With SCAN+rVV10, we obtain for ZrTaRu₂ (space group P4/mmm, no. 123) a calculated band gap of 0.00 eV.

Calculations on GaAlBSb₃ (space group Cc, no. 9) (P1 atomic arrangement with 71% mixed pairs) with DFT (LDA) yield a calculated band gap of 0.55 eV.

Calculations on Sn₂Ge₃SSe₄ (space group R3m, no. 160) with DFT-HSE06 yield a calculated band gap of 0.51 eV.

Calculations on Sr₃Ag₂Zn₂P₄ (space group P3̄m1, no. 164) (-1.2% (101̄0) biaxial strain) with DFT-HSE06 yield a calculated band gap of 0.00 eV.